Al₄As₃PO₁₆ (I4̄) | PBEsol | mean atomic volume: 16.2 Å3/atom
rock-salt zinc oxide (0 0 1) (Fm3̄m), 14.9 Å thick layer | PBE | calculated band gap: 0.86 eV [lab value: bulk ZnO (P63mc): band gap = 3.34 eV]
AlS (aluminum monosulfide), substitutional Cd impurity at the Al site in a sheet, substituted fraction x = 1/18 | r²SCAN | maximum site-projected spin moment: 0.106 Bohr magnetons
LaPd2Ge2 (I4/mmm), Sr substituting for La, 1 in 5 | MACE-MPA-0 (machine-learned potential) | energy of substitution: 0.81 eV
ordered Si₀.₅Ge₂.₅N₄ (Pm), neutral N vacancy (site 1 of 8), cell size N_atoms = 28 | PW91 | calculated width of the largest electronic gap close to EF: 1.165 eV | calculated energy gap between occupied and unoccupied states: 0.000 eV
WTiO4 (I-4m2) | PBEsol (remark: without LO-TO splitting) | maximum zone-center phonon frequency (no LO-TO splitting): 641 cm-1
CuAu-type copper indium diselenide | WC | calculated energy gap between occupied and unoccupied states: 0.000 eV
BaAl2Te4 (I422), (100) surface, 16.9 Å film | HSE06 | ionization potential (IP): 5.86 eV
Ta2NbWMo2 (Cmm2), Hf substituting for Nb, 1 in 4 | r²SCAN+D3(BJ)-ATM | DOS within ~0.4 eV of EF: 0.730 states/eV per atom
HfSSe, I substituting for Se (site 1 of 3) in a sheet, 1 in 9 | PBE (remark: doubtful) | WF: 4.97 eV
InGaSSe (P3m1), As substituting for S (site 1 of 4), 8.33% As | PBE (remark: doubtful) | total magnetic moment per cell: 0.118 Bohr magnetons | maximum site-projected spin moment: 0.020 Bohr magnetons
palladosilicide (palladium silicide), (101̄0) facet, 22.4 Å thick layer | revPBE | WF: 4.42 eV [lab value: Pd2Si (P-62m): work function = 5.1 eV (approximate mid-value of reported values)]